## amorphous SiO2 with 4.1×10¹⁴ OH/cm², reaction O-H* + Ru(EtCp)2 → O-Ru(EtCp)* + EtCpH (Ru(EtCp)2 = bis(ethylcyclopentadienyl)ruthenium) at a full inhibitor layer of butylphosphonic acid (bound by BuPO3H2 + OH* → PC4H10O3* + H2O; 3.4 per nm²), supercell area 1.45 nm², p_gas = 10 Pa
transition-state theory on HSE06-D3(BJ)//r2SCAN+rVV10 results
remark: not checked against measurements; from a constrained structure, not a true saddle; one patch of a glass that a learned potential made; the slab has a lower form; with estimated vibrations
log10 of the rate constant of the reaction from the adsorbed state in s⁻¹ (250 °C): -66.3